{"formula": "VHf₄C₃P₂", "sg": "P3̄m1", "xc": "r2SCAN", "density [g/cm^3]": 10.32, "ΔE vs. competing phases [meV/atom]": 18, "cohesive energy E_c [eV per atom]": 7.09, "electronic density of states at the Fermi level N(E_F) [per eV per atom]": 0.24}
{"formula": "Ni6Fe2O9", "sg": "P-31m", "xc": "r2SCAN+U", "density [g/cm^3]": 6.15, "ΔE vs. competing phases [meV/atom]": 48}
{"formula": "TiNi₃Te₅", "sg": "P1̄", "xc": "r2SCAN+rVV10", "density [g/cm^3]": 7.00, "ΔE vs. competing phases [meV/atom]": 35, "cohesive energy E_c [eV per atom]": 3.97, "electronic density of states at the Fermi level N(E_F) [per eV per atom]": 0.63}
{"formula": "Cr₃NaO₈", "sg": "C2/m", "xc": "r2SCAN+U", "density [g/cm^3]": 3.24, "ΔE vs. competing phases [meV/atom]": -22}
{"formula": "ZnSr₂SiS₅", "sg": "P2₁/c", "xc": "r2SCAN+rVV10", "density [g/cm^3]": 3.36, "ΔE vs. competing phases [meV/atom]": 26, "cohesive energy E_c [eV per atom]": 4.48}
{"formula": "Hg₅Pd₃Te", "sg": "I4̄m2", "xc": "r2SCAN+rVV10", "density [g/cm^3]": 12.12, "cohesive energy E_c [eV per atom]": 2.36, "electronic density of states at the Fermi level N(E_F) [per eV per atom]": 0.266}
{"formula": "RhCrP", "sg": "P6̄2m", "xc": "r2SCAN", "density [g/cm^3]": 7.63, "ΔE vs. competing phases [meV/atom]": 20, "cohesive energy E_c [eV per atom]": 4.77, "electronic density of states at the Fermi level N(E_F) [per eV per atom]": 0.37}
{"formula": "W₂InN₅", "sg": "Pnnm", "xc": "r2SCAN", "density [g/cm^3]": 7.56, "ΔE vs. competing phases [meV/atom]": 118, "cohesive energy E_c [eV per atom]": 5.54}
{"formula": "In₅C₃", "sg": "P3̄m1", "xc": "r2SCAN", "density [g/cm^3]": 6.71, "ΔE vs. competing phases [meV/atom]": 860, "cohesive energy E_c [eV per atom]": 3.49, "electronic density of states at the Fermi level N(E_F) [per eV per atom]": 0.18}
{"formula": "VSbF8", "sg": "P1", "xc": "r2SCAN+rVV10", "density [g/cm^3]": 3.91, "ΔE vs. competing phases [meV/atom]": 23, "cohesive energy E_c [eV per atom]": 4.28}
{"formula": "Nb₂Zn₂Se₅", "sg": "P3m1", "xc": "r2SCAN+rVV10", "density [g/cm^3]": 6.21, "ΔE vs. competing phases [meV/atom]": 233, "cohesive energy E_c [eV per atom]": 4.10, "electronic density of states at the Fermi level N(E_F) [per eV per atom]": 0.49}
{"formula": "Al₂RuMn₂Ge", "sg": "P4/mmm", "xc": "r2SCAN", "density [g/cm^3]": 6.79, "ΔE vs. competing phases [meV/atom]": 100, "cohesive energy E_c [eV per atom]": 4.35, "electronic density of states at the Fermi level N(E_F) [per eV per atom]": 0.34}
{"formula": "B8 magnesium telluride", "expt.": "MgTe (phase not stated): cohesive energy 2.86 eV per atom (heats of formation); MgTe (wurtzite, P63mc): density 3.85 g/cm³", "xc": "r2SCAN", "density [g/cm^3]": 4.79, "ΔE vs. competing phases [meV/atom]": 58, "cohesive energy E_c [eV per atom]": 2.99}
{"formula": "OsMo₆W₂C₉", "sg": "P6̄2m", "xc": "r2SCAN", "density [g/cm^3]": 11.13, "ΔE vs. competing phases [meV/atom]": 47, "cohesive energy E_c [eV per atom]": 7.12, "electronic density of states at the Fermi level N(E_F) [per eV per atom]": 0.17}
{"formula": "V₂CrCN₂", "sg": "P3m1", "xc": "r2SCAN", "density [g/cm^3]": 6.38, "ΔE vs. competing phases [meV/atom]": 125, "cohesive energy E_c [eV per atom]": 5.82, "electronic density of states at the Fermi level N(E_F) [per eV per atom]": 0.22}
{"formula": "Al₂Co₅Te₃", "sg": "P3̄m1", "xc": "r2SCAN+rVV10", "density [g/cm^3]": 5.81, "ΔE vs. competing phases [meV/atom]": 137, "cohesive energy E_c [eV per atom]": 4.16, "electronic density of states at the Fermi level N(E_F) [per eV per atom]": 0.47}
{"formula": "θ-aluminum(III) oxide", "case": "spin polarisation off", "expt.": "Al2O3 (phase not stated): cohesive energy 6.389 eV per atom (atomization enthalpy at 298 K, thermochemical cycle); Al2O3 (θ, C2/m): density 3600 kg/m³ (approximate value)", "xc": "r2SCAN", "density [g/cm^3]": 3.62, "cohesive energy E_c [eV per atom]": 6.43}
{"formula": "Ga₅Ge₃", "sg": "C2/m", "xc": "r2SCAN", "density [g/cm^3]": 5.48, "ΔE vs. competing phases [meV/atom]": 41, "cohesive energy E_c [eV per atom]": 3.19, "electronic density of states at the Fermi level N(E_F) [per eV per atom]": 0.19}
{"formula": "BiLa₄SbO₁₀", "sg": "Pnma", "case": "spin polarisation off", "xc": "r2SCAN+rVV10", "density [g/cm^3]": 7.09, "cohesive energy E_c [eV per atom]": 6.17}
{"formula": "CuCoFe₂", "sg": "P4/mmm", "xc": "r2SCAN", "density [g/cm^3]": 8.32, "ΔE vs. competing phases [meV/atom]": 154, "cohesive energy E_c [eV per atom]": 4.46, "electronic density of states at the Fermi level N(E_F) [per eV per atom]": 0.53}
{"formula": "PtZr₃B₃", "sg": "Cmcm", "xc": "r2SCAN", "density [g/cm^3]": 8.79, "ΔE vs. competing phases [meV/atom]": 212, "cohesive energy E_c [eV per atom]": 6.72, "electronic density of states at the Fermi level N(E_F) [per eV per atom]": 0.49}
{"formula": "Cr3Mn3In2", "sg": "P4/mmm", "xc": "r2SCAN", "density [g/cm^3]": 7.16, "ΔE vs. competing phases [meV/atom]": 15, "cohesive energy E_c [eV per atom]": 3.13, "electronic density of states at the Fermi level N(E_F) [per eV per atom]": 0.32}
{"formula": "Mo₂HfO₅", "sg": "C2/m", "xc": "r2SCAN", "density [g/cm^3]": 7.37, "ΔE vs. competing phases [meV/atom]": 159, "cohesive energy E_c [eV per atom]": 6.43, "electronic density of states at the Fermi level N(E_F) [per eV per atom]": 0.21}
{"formula": "V₂OCl₄", "sg": "Pnna", "xc": "r2SCAN+U+rVV10", "density [g/cm^3]": 2.98, "ΔE vs. competing phases [meV/atom]": 102}